{"compound": "decomposition of adsorbed CH3C(O)CCHC(CCH)CH(C)CH2 to adsorbed CH2CH(C)C(CCH)CHC and adsorbed CH3CO on the Ru(10-15) surface", "method": "RPBE//rev-vdW-DF2", "remark": "not checked against measurements", "reaction energy (each species adsorbed separately) [eV]": 0.20}